RPBE run on S diffusion along the coincidence interface of Ir(111) with N-terminated wurtzite AlN(000-1), matched at 4:3 surface cells, rotated by 30°, AlN strained by 1% and 1% (remark: the same calculation in r2SCAN missed its lab check; an idealized interface) finished: migration barrier of the S interstitial or interstitialcy (along [-101]) = 1.35 eV, migration barrier of the S interstitial or interstitialcy (along [1-21]) = 1.35 eV